## trigonal ZrSnPtS6 (space group P3m1, trigonal), shear strain of +1.5% between the [11-20] and [1-100] directions
mBEEF results
calculated VBM–CBM gap: 0.9 eV

## cubic NiCuTe (space group F-43m, cubic)
DFT-PBEsol results
calculated VBM–CBM gap: 0.0 eV

## monoclinic Mg2Zn2S3Se (space group Pm, monoclinic), [010] axis strained uniaxially by -0.8%
DFT-HSE06 results
calculated Eg (direct): 3.362 eV

## Cu3MoAs2 (space group P-4m2)
DFT-r2SCAN results
near-Fermi-level density of states (DOS, window half-width ≈ 0.2 eV): 0.299 states/eV per atom

## PdAg (space group Pmmn)
DFT-HSE06 results
calculated VBM–CBM gap: 0.0 eV

## B1 TaC, -1.6% isotropic strain within the (110) plane
HSE03+SOC results
near-Fermi-level density of states (DOS, window half-width ≈ 0.2 eV): 0.257 states/eV per atom
Fermi velocity averaged over the Fermi surface: 11.46 10⁵ m/s
half-trace of the in-plane stress tensor (compression negative): -12.22 GPa

## trigonal BeZn3SSe3 (space group P3m1, trigonal)
DFT-r2SCAN results
static dielectric constant κ: 9

## trigonal MgLaCu2Zn2 (space group P-3m1, trigonal), at the lattice parameters of MgLaAu2Zn2
SevenNet-0 (machine-learned potential) results
remark: without LO-TO splitting
highest phonon wavenumber at q = 0 (without LO–TO splitting): 179 1/cm